Simulation summary

When a gallium dopant on a zinc site (GaZn) (4-fold site) in orthorhombic dizinc titanate (Zn2TiO4) in Imma, #74 (1 out of 8) is calculated with TASK (remark: doubtful), the net spin moment of the cell is 0.379 μB and the largest spin moment on one atom is 0.304 μB.

We ran HSE06 on a neutral vacancy on the rubidium sublattice (VRb) (6-fold site) in triclinic Rb3RhF6 in P-1, #2 (relative to the pure elements, supercell of 30 atoms) (remark: doubtful: it includes the strain energy of another functional's geometry) and found that its defect formation energy is 4.4 eV.